| compound | system | method | remark | result |
|---|---|---|---|---|
| amorphous InGaO_x (In/Ga = 2/1) | O atom (bonded to 3 In and 1 Ga; 2.97 Å from the defect) at an O vacancy (charge +2; the missing O was bonded to 2 In and 1 Ga; nearest metals In at 2.2 Å, In at 2.2 Å, Ga at 2.9 Å, In at 3.1 Å and Ga at 3.2 Å) | r2SCAN | not checked against measurements; a learned potential made the glass; without the cell's charged background, about 0.2 eV higher per unit of positive charge; with the core hole its sign may differ | initial-state ΔBE(O 1s) vs. the O mean in the defect-free film 0.48 eV; O 1s binding energy shift in the initial-state approximation, relative to the same atom without the defect 0.35 eV |
| amorphous mixed oxide of indium, gallium and zinc in the atomic proportions 1:3:6 | O atom (bonded to 2 Ga and 1 Zn; 2.88 Å from the defect) at an O vacancy holding one H (charge -1; as H on metal; the missing O was bonded to 1 In, 1 Ga and 2 Zn; nearest metals Zn at 1.6 Å, Zn at 1.8 Å, Ga at 2.2 Å, In at 2.3 Å and Zn at 2.6 Å) | r2SCAN | not checked against measurements; a learned potential made the glass; it may ionize in a larger cell; metals trap two of the electrons, and in HSE06 such forms are almost never as stable as charge +1; without the cell's charged background, about 0.2 eV higher per unit of positive charge; with the core hole its sign may differ | initial-state ΔBE(O 1s) vs. the O mean in the defect-free film 0.14 eV; O 1s binding energy shift in the initial-state approximation, relative to the same atom without the defect 0.12 eV |
| amorphous mixed oxide of indium, gallium and zinc in the atomic proportions 1:4:1 | O atom (bonded to 2 Ga; to 2 Ga and 1 Zn without the defect; 1.56 Å from the defect) at interstitial H (charge +1; as a hydroxyl; nearest metals Ga at 2.3 Å, Ga at 2.4 Å, Zn at 2.5 Å, Zn at 2.6 Å and Ga at 3.1 Å) | r2SCAN | not checked against measurements; a learned potential made the glass; without the cell's charged background, about 0.2 eV higher per unit of positive charge; with the core hole its sign may differ | initial-state ΔBE(O 1s) vs. the O mean in the defect-free film 0.19 eV; O 1s binding energy shift in the initial-state approximation, relative to the same atom without the defect 0.34 eV |
| amorphous GaZnO_x (Ga/Zn = 1/1) | O atom (neighbours Ga at 1.86 Å (which has 4 O), Zn at 1.93 Å (4 O), Ga at 1.96 Å (5 O); 3.63 Å from the defect) at an O vacancy holding one H (charge -1; as H on metal; the missing O was bonded to 2 Ga and 1 Zn; nearest metals Ga at 1.2 Å, Ga at 1.7 Å, Zn at 2.7 Å, Ga at 3.5 Å and Zn at 3.6 Å) | r2SCAN | not checked against measurements; a learned potential made the glass; metals trap two of the electrons; without the cell's charged background, about 0.2 eV higher per unit of positive charge; with the core hole its sign may differ | initial-state ΔBE(O 1s) vs. the O mean in the defect-free film 0.06 eV; O 1s binding energy shift in the initial-state approximation, relative to the same atom without the defect -0.48 eV |
| amorphous GaZnO_x (Ga/Zn = 2/1) | O atom (neighbours Ga at 1.81 Å (which has 4 O), Ga at 1.91 Å (5 O), Zn at 1.99 Å (4 O)), sample 4, generated by quenching, no defect introduced | r2SCAN | not checked against measurements; a learned potential made the glass | initial-state ΔBE(O 1s) vs. the O mean in the defect-free film -0.24 eV |
| amorphous InGaO_x (In/Ga = 1/5) | O atom (bonded to 1 In and 2 Ga; 3.88 Å from the defect) at interstitial H (charge +1; as a hydroxyl; nearest metals Ga at 2.4 Å, Ga at 2.5 Å, In at 2.5 Å, Ga at 2.7 Å and Ga at 3.3 Å) | r2SCAN | not checked against measurements; a learned potential made the glass; without the cell's charged background, about 0.2 eV higher per unit of positive charge; with the core hole its sign may differ | initial-state ΔBE(O 1s) vs. the O mean in the defect-free film -0.09 eV; O 1s binding energy shift in the initial-state approximation, relative to the same atom without the defect 0.10 eV |
| amorphous In-Ga-Zn oxide (In:Ga:Zn = 1:2:1) | O atom (bonded to 2 Ga and 1 Zn; 2.73 Å from the defect) at an O vacancy holding one H (charge -1; as H on metal; the missing O was bonded to 1 In, 1 Ga and 1 Zn; nearest metals Ga at 1.6 Å, Zn at 1.7 Å, In at 2.5 Å, Zn at 3.2 Å and Ga at 3.2 Å) | r2SCAN | not checked against measurements; a learned potential made the glass; metals trap two of the electrons, and in HSE06 such forms are almost never as stable as charge +1; without the cell's charged background, about 0.2 eV higher per unit of positive charge; with the core hole its sign may differ | initial-state ΔBE(O 1s) vs. the O mean in the defect-free film -0.43 eV; O 1s binding energy shift in the initial-state approximation, relative to the same atom without the defect -0.33 eV |
| amorphous InGaO_x (In/Ga = 1/2) | O atom (bonded to 1 In and 2 Ga; to 2 In and 2 Ga without the defect; 3.27 Å from the defect) at an O vacancy holding one H (charge -1; as H on metal; the missing O was bonded to 1 In and 2 Ga; nearest metals Ga at 1.8 Å, In at 2.1 Å, Ga at 2.4 Å, In at 3.0 Å and Ga at 3.6 Å) | r2SCAN | not checked against measurements; a learned potential made the glass; it may ionize in a larger cell; metals trap two of the electrons, and in HSE06 such forms are almost never as stable as charge +1; without the cell's charged background, about 0.2 eV higher per unit of positive charge; with the core hole its sign may differ | initial-state ΔBE(O 1s) vs. the O mean in the defect-free film 0.21 eV; O 1s binding energy shift in the initial-state approximation, relative to the same atom without the defect -0.35 eV |
| a-InGaZnO₄ cooled at a rate of 270 × 10¹² K/s | O atom (bonded to 2 In and 1 Ga; 3.90 Å from the defect) at an O vacancy with one H 4.0 Å away (charge +1; as H on metal; the missing O was bonded to 1 In and 2 Zn; the metals nearest to the vacant site are Zn at 1.8 Å, In at 2.2 Å, Zn at 2.3 Å, In at 2.8 Å and Ga at 3.1 Å) | r2SCAN | not checked against measurements; a learned potential made the glass; includes a lasting rearrangement of the glass; without the cell's charged background, about 0.2 eV higher per unit of positive charge; with the core hole its sign may differ | initial-state ΔBE(O 1s) vs. the O mean in the defect-free film 0.05 eV; O 1s binding energy shift in the initial-state approximation, relative to the same atom without the defect 0.02 eV |
| amorphous mixed oxide of indium, gallium and zinc in the atomic proportions 2:3:1 | O atom (bonded to 1 In and 2 Ga; to 2 In and 2 Ga without the defect; 3.28 Å from the defect) at an O vacancy (charge 0; the missing O was bonded to 1 In, 1 Ga and 2 Zn; nearest metals Ga at 1.3 Å, Zn at 1.8 Å, Zn at 1.9 Å, In at 2.4 Å and In at 3.3 Å) | r2SCAN | not checked against measurements; a learned potential made the glass; with the core hole its sign may differ | initial-state ΔBE(O 1s) vs. the O mean in the defect-free film 0.41 eV; O 1s binding energy shift in the initial-state approximation, relative to the same atom without the defect -0.36 eV |
| amorphous mixed oxide of indium, gallium and zinc in the atomic proportions 3:2:1 | O atom (bonded to 3 In and 1 Zn; 3.44 Å from the defect) at an O vacancy with one H 2.8 Å away (charge -1; as H on metal; the missing O was bonded to 4 In; the metals nearest to the vacant site are In at 1.7 Å, In at 2.0 Å, In at 2.2 Å, In at 2.4 Å and Ga at 3.4 Å) | r2SCAN | not checked against measurements; a learned potential made the glass; it may ionize in a larger cell; metals trap two of the electrons, and in HSE06 such forms are almost never as stable as charge +1; without the cell's charged background, about 0.2 eV higher per unit of positive charge; with the core hole its sign may differ | initial-state ΔBE(O 1s) vs. the O mean in the defect-free film -0.20 eV; O 1s binding energy shift in the initial-state approximation, relative to the same atom without the defect -0.28 eV |
| amorphous In-Ga-Zn oxide (In:Ga:Zn = 4:1:1) | O atom (neighbours In at 2.01 Å (which has 5 O), In at 2.05 Å (6 O), In at 2.24 Å (5 O); 3.49 Å from the defect) at an O vacancy holding one H (charge -1; as H on metal; the missing O was bonded to 3 In; nearest metals In at 2.0 Å, In at 2.1 Å, In at 2.3 Å, In at 3.1 Å and In at 3.3 Å) | r2SCAN | not checked against measurements; a learned potential made the glass; metals trap two of the electrons, and in HSE06 such forms are almost never as stable as charge +1; includes a lasting rearrangement of the glass; without the cell's charged background, about 0.2 eV higher per unit of positive charge; with the core hole its sign may differ | initial-state ΔBE(O 1s) vs. the O mean in the defect-free film -0.89 eV; O 1s binding energy shift in the initial-state approximation, relative to the same atom without the defect -0.80 eV |
| amorphous GaZnO_x (Ga/Zn = 1/2) | O atom (neighbours Ga at 1.85 Å (which has 4 O), Ga at 1.91 Å (3 O), Zn at 1.94 Å (4 O); 3.21 Å from the defect) at an O vacancy (charge 0; the missing O was bonded to 3 Ga; nearest metals Ga at 1.4 Å, Ga at 1.7 Å, Ga at 2.4 Å, Zn at 3.4 Å and Zn at 3.7 Å) | r2SCAN | not checked against measurements; a learned potential made the glass; includes a lasting rearrangement of the glass; with the core hole its sign may differ | initial-state ΔBE(O 1s) vs. the O mean in the defect-free film 0.01 eV; O 1s binding energy shift in the initial-state approximation, relative to the same atom without the defect -0.52 eV |
| amorphous mixed oxide of indium, gallium and zinc in the atomic proportions 3:1:2 | O atom (bonded to 2 In and 1 Zn; to 3 In and 1 Zn without the defect; 2.63 Å from the defect) at an O vacancy with one H 4.0 Å away (charge -1; as H on metal; the missing O was bonded to 2 In and 2 Zn; the metals nearest to the vacant site are In at 1.3 Å, In at 1.7 Å, In at 2.8 Å, Zn at 3.8 Å and Ga at 3.8 Å) | r2SCAN | not checked against measurements; a learned potential made the glass; metals trap two of the electrons, and in HSE06 such forms are almost never as stable as charge +1; without the cell's charged background, about 0.2 eV higher per unit of positive charge; with the core hole its sign may differ | initial-state ΔBE(O 1s) vs. the O mean in the defect-free film -0.54 eV; O 1s binding energy shift in the initial-state approximation, relative to the same atom without the defect -0.59 eV |
| amorphous InGaO_x (In/Ga = 1/1) | O atom (bonded to 2 In and 1 Ga; 3.00 Å from the defect) at interstitial H (charge -1; as H on metal; nearest metals Ga at 1.7 Å, In at 1.8 Å, Ga at 2.7 Å, In at 3.1 Å and Ga at 3.3 Å) | r2SCAN | not checked against measurements; a learned potential made the glass; usually not the lowest form at this charge; includes a lasting rearrangement of the glass; without the cell's charged background, about 0.2 eV higher per unit of positive charge; with the core hole its sign may differ | initial-state ΔBE(O 1s) vs. the O mean in the defect-free film 0.18 eV; O 1s binding energy shift in the initial-state approximation, relative to the same atom without the defect 0.52 eV |
| amorphous InZnO_x (In/Zn = 1/2) | O atom (bonded to 4 Zn; 2.91 Å from the defect) at interstitial H (charge +1; as a hydroxyl; nearest metals Zn at 2.5 Å, Zn at 2.6 Å, Zn at 2.6 Å, Zn at 2.7 Å and Zn at 2.9 Å) | r2SCAN | not checked against measurements; a learned potential made the glass; without the cell's charged background, about 0.2 eV higher per unit of positive charge; with the core hole its sign may differ | initial-state ΔBE(O 1s) vs. the O mean in the defect-free film -0.18 eV; O 1s binding energy shift in the initial-state approximation, relative to the same atom without the defect 0.00 eV |